First-principles data

1. Ti4NbN5 (R-3m), on the lattice of Hf4NbN5: rev-vdW-DF2 density of states within about 0.2 eV of the Fermi level 0.518 states/eV per atom
2. Nb4PtZn (C2/m): GGA-PBEsol density of states within about 0.2 eV of the Fermi level 0.837 states/eV per atom
3. TiZrSi2 (P21/m): GGA-PBEsol density of states within about 0.2 eV of the Fermi level 0.296 states/eV per atom
4. Hf5C2N3 (I4/mmm), +2.4% uniaxial strain parallel to [001]: PW91 density of states within about 0.2 eV of the Fermi level 0.241 states/eV per atom
5. austenite (iron): GGA-PBE (remark: not the ground state; doubtful) density of states within about 0.2 eV of the Fermi level 1.569 states/eV per atom
6. ThCr2Si2-type Ir2YSi2: GGA-PBEsol density of states within about 0.2 eV of the Fermi level 0.342 states/eV per atom, Drude plasma energy (mean over directions) 4.432 eV, Drude plasma energy (in the basal plane) 3.815 eV, Drude plasma energy (along c) 5.460 eV, resistivity times mean free path, ρλ (mean over directions) 16.07 10⁻¹⁶ Ω m², resistivity times mean free path, ρλ (in the basal plane) 20.48 10⁻¹⁶ Ω m²
7. TaTiS4, sheet: RPBE density of states within about 0.2 eV of the Fermi level 0.585 states/eV per atom, spin polarisation near the Fermi level 36.41 %, largest spin moment on one atom 0.325 μB
8. SiGe (P63/mmc): revPBE density of states within about 0.2 eV of the Fermi level 0.374 states/eV per atom, mean Fermi velocity 11.18 10⁵ m/s, energy relative to the P-3m1 structure 329.5 meV/atom
9. WVS4 (P-6m2): SCAN density of states within about 0.2 eV of the Fermi level 0.137 states/eV per atom, spin polarisation near the Fermi level -57.37 %, largest spin moment on one atom 0.966 μB
10. AlGa3N3As (P3m1): r²SCAN density of states within about 0.2 eV of the Fermi level 0.097 states/eV per atom
11. ReSSe, sheet: LDA density of states within about 0.2 eV of the Fermi level 0.268 states/eV per atom
12. WHfS4 (R3m): PBE+D3(BJ) density of states within about 0.2 eV of the Fermi level 0.170 states/eV per atom